Computed values

At the HSE level, Ba$_2$OI$_2$ (#72) shows a theoretical band gap of 4.14 eV. At the r²SCAN level, beta-MnO2 (P42/mnm) shows a bulk elastic modulus of 256 GPa. Experimentally, it has a bulk modulus of 260 GPa (pyrolusite, isothermal). At the r²SCAN+rVV10 level, beta-RbSiH$_3$ shows a crystallographic density D$_x$ of 2.20 g/cm3, an E$_{hull}$ (compound itself excluded from the hull) of 50 meV/atom and a crystal binding energy relative to isolated atoms of 2.73 eV per atom. At the r²SCAN level, Ba$_5$(O$_2$)$_4$(OH)$_2$ (#5) shows a volume per atom of 15.8 Å³/atom. According to PBE+D3, H3IO2 (P1) has a magnetization M of 0.00 Bohr magnetons per atom. At the r²SCAN level, the Ba-Sn compound Ba$_5$Sn$_3$ (#140) shows a crystallographic density D$_x$ of 4.90 g/cm3, a crystal binding energy relative to isolated atoms of 3.27 eV per atom and a density of states at the Fermi energy of 0.21 per eV per atom. According to r²SCAN, Sr$_3$Al$_2$Te$_2$O$_{12}$ (#115) has a volume per atom of 11.8 Å³/atom. According to DD-r²SCANH with spin-orbit coupling, cubic Na3SbSe4 (I-43m) has a theoretical band gap of 2.39 eV. At the r²SCAN level, TiCrCo$_2$Si$_2$ (titanium chromium cobalt silicide) (#122) shows a formation energy from the elements of -0.42 eV per atom. According to r²SCAN+rVV10, CuAuIn$_2$Te$_4$ (copper gold indium telluride) (#113) has a volume per atom of 31.2 Å³/atom. According to HSE, Ba$_5$Te$_3$I$_4$ (#12) has a theoretical band gap of 2.61 eV. At the r²SCAN+rVV10 level, ordered CrSeBr$_{0.5}$Cl$_{0.5}$ (#156) shows a largest local moment of 2.96 Bohr magnetons, a magnetization of 0.53 T and a FM stabilisation energy against the most favourable competing order of 0.0 meV per magnetic atom.